Computed values

Within DFT (r2SCAN), BaSrAg2Te2F2 in P4mm is found to have a u_rms of Ag along c at 298 K of 0.152 Å, an Ag RMS displacement ⊥ c at 298 K of 0.167 Å, a u_rms of Ba along c at 298 K of 0.121 Å, a Ba RMS displacement ⊥ c at 298 K of 0.097 Å, a u_rms of Sr along c at 298 K of 0.123 Å and a Sr RMS displacement ⊥ c at 298 K of 0.106 Å.
CaSnO2S in P4mm (at 300 K) was studied in DFT (r2SCAN), where its lattice thermal conductivity κL in the a direction equals 16 W m-1 K-1, its κL,b equals 16 W m-1 K-1 and its c-axis phonon thermal conductivity kph equals 9.4 W m-1 K-1.
Within DFT (r2SCAN), Ru2B3 in P63/mmc is found to have a sum of the elastic compliance constants s11 and s12 at 0 K of 1.63 1/TPa, a compliance coefficient S13 (0 K) of -0.32 1/TPa and a compliance coefficient S33 (0 K) of 1.36 1/TPa.
Within r2SCAN+rVV10, CsCuS4 in P212121 (remark: without LO-TO splitting) is found to have a highest-frequency Γ mode without LO–TO splitting of 483 cm-1.
Within DFT (r2SCAN), LiNbO3-type MgTiO3 is found to have a thermal pressure coefficient along the a axis at room temperature of 4.2 MPa/K, a ∂Pb/∂T at constant strain at room temperature of 4.2 MPa/K and a compressive thermal stress along c per unit temperature rise in a fixed cell at room temperature of 3.5 MPa/K.
Within DFT (r2SCAN), C15 TaCo2 in Fd-3m (at 300 K) (remark: metallic, and in good metals electrons carry most of the heat; the lattice part leaves out scattering by electrons, so may be too high) is found to have a phonon thermal conductivity (κph) of 15 W m-1 K-1, a kL (no isotope scattering) of 15 W m-1 K-1, a phonon thermal conductivity for a grain size of 100 nm of 11 W m-1 K-1, a lattice thermal diffusivity of 5.2 mm²/s, a ρc_v of 3.00 MJ/(m³ K) and a mode-heat-capacity-weighted average anharmonic linewidth as a percentage of frequency of 0.49.
MgIrO4 in Pnc2 (at 600 K) was studied in DFT (r2SCAN), where its median speed of heat-carrying phonons along the highest-κ direction equals 2.6 km s⁻¹ and its median lifetime of heat-carrying phonons along the direction of highest thermal conductivity equals 6.7 ps.
CuAlBr4 in P-42c was studied in r2SCAN+rVV10, where its constant-volume specific heat (Cv, 298 K) equals 0.342 J/(g K).
CsCl-type BaSe (at 300 K) was studied in r2SCAN+rVV10, where its cubic anharmonic force as a percentage of the harmonic force at classical thermal displacements equals 18, its Γ_4ph as a percentage of Γ_total for heat-carrying phonons equals 23 and its tunnelling contribution as a percentage of thermal conductivity equals 7.
Within DFT (r2SCAN), Mg2Te3O8 in C2/c (at 600 K) is found to have a median phonon MFP for thermal transport of 12 nm, a median speed of heat-carrying phonons of 2.3 km s⁻¹ and a median τ of heat-carrying phonons of 4.7 ps.
Ca2RuSbO6 in P21/c was studied in DFT (r2SCAN), where its root-mean-square displacement of calcium atoms along a at 298 K equals 0.080 Å, its root mean square displacement (RMSD) of Ca along the crystallographic b axis at 298 K equals 0.075 Å, its u_rms of Ca along c at 298 K equals 0.084 Å, its root-mean-square displacement of ruthenium atoms along a at 298 K equals 0.055 Å, its root mean square displacement (RMSD) of Ru along the crystallographic b axis at 298 K equals 0.052 Å and its u_rms of Ru along c at 298 K equals 0.054 Å.
YAuSnS3 in Cmcm was studied in DFT (r2SCAN) (remark: has imaginary modes), where its min. phonon freq. (imag. as negative) equals -31 cm-1, its high-frequency edge of the phonon DOS equals 354 cm-1 and its highest Γ-point LO phonon wavenumber equals 353 cm-1.